DFT results

## As1 Se4 Y5 [No. 71]
r²SCAN results
shear modulus: 42 GPa
Young's modulus: 108 GPa

## pyrite-type platinum diantimonide
r2SCANh results
magnetic moment: 0.00 μB per atom

## tantalum pentoxide [No. 59]
DD-r2SCANH with spin-orbit coupling results
excess of the least direct gap over the band gap by DD-r2SCANH: 0.63 eV

## Al4 Ba1 Cd1 O8 [No. 44]
HSE results
calculated least direct gap: 5.53 eV
calculated band gap with spin-orbit coupling: 5.09 eV
density: 4.46 g/cm³
energy above competing phases: 16 meV/atom

## B2 Ba1 Hf1 O6 [No. 148]
r²SCAN results
bulk modulus: 100 GPa

## BiInSe3 [R3m]
rev-vdW-DF2 results
density: 6.83 g/cm³
energy above competing phases: 0 meV/atom

## Ge1 Rh2 Zn1 [No. 225]
r²SCAN results
bulk modulus: 208 GPa

## SrUO4 [Pbcm]
GGA-PBEsol results
calculated band gap: 2.09 eV

## Mn3 Ni2 O8 [No. 12]
a learned potential, on slabs that it relaxed and DFT didn't results
mean surface energy of the equilibrium shape, from slabs that a learned potential relaxed and DFT didn't: 1.27 J/m²
share of the equilibrium shape on its main form of face, from slabs that a learned potential relaxed and DFT didn't: 30 %
flatness of the equilibrium shape, from slabs that a learned potential relaxed and DFT didn't: 1.64
elongation of the equilibrium shape, from slabs that a learned potential relaxed and DFT didn't: 1.03
sphericity of the equilibrium shape, from slabs that a learned potential relaxed and DFT didn't: 0.90

## famatinite-type Cu₃AsSe₄
r2SCAN+rVV10 results
elongation of the equilibrium shape: 1
flatness of the equilibrium shape: 1.04
mean surface energy of the equilibrium shape: 0.453 J/m²
formation energy of a 5 nm particle: -0.104 eV per atom
sphericity of the equilibrium shape: 0.93

## ZnBeSi2N4 [Pc]
r2SCAN+rVV10 results
formation energy: -1.21 eV per atom

## iron pyroborate (102̄) surface [No. 2]
r2SCAN+U results
surface energy: 0.44 J/m²

## Cr5 Ga1 [No. 164]
r²SCAN results
density: 6.89 g/cm³
energy above competing phases: 13 meV/atom
cohesive energy: 3.42 eV/atom
states at Fermi level: 0.03 per eV per atom

## Co1 Ni2 Ti1 [No. 38]
r²SCAN results
magnetic moment: 0.23 μB per atom

## Al1 Ba2 Si1 (001) surface [No. 38]
RPBE results
adsorption energy of N by RPBE: -0.71 eV

## Ga1 Ni3 Pt4 (001) surface [No. 139]
r²SCAN results
work function: 4.49 eV